Formula & Symmetry & Case & Theory & Remark & Result \\
\hline
AsF3 & Pna21 & - & rVV10 & - & lowest ω_opt(Γ) (< 0 if imaginary) 32.97 cm⁻¹ \\
SnSiO4 & Cmmm & (001) biaxial strain, ε∥ = -4.5%, ε⊥ = 0 & G0W0+BSE & - & refractive index at λ = 589 nm from the Bethe–Salpeter equation 1.830 \\
MgFeNi2C & P4/mmm & under uniaxial strain of -0.5% in the [100] direction & r²SCAN & doubtful & E_strain 0.203 meV/atom; uniaxial tensile stress (negative in compression) -1.325 GPa \\
In3AlPSb3 & P3m1 & keeping the In3AlPAs3 lattice & revTPSS & - & density of states N(E) averaged over approximately EF ± 0.2 eV 0.097 states/eV per atom \\